Computed values

At the r2SCAN level, Ca3TaO4 [P2/c] shows an average Ta-site bond length (6 nearest neighbors) of 2.282 Å. According to rVV10, ordered TaSe0.75S1.25 [#8] has an average Ta-site bond length (6 nearest neighbors) of 2.549 Å. At the r²SCAN+D3(BJ) level, TaNb3S8 [C2/m] shows an average Ta-site bond length (6 nearest neighbors) of 2.459 Å.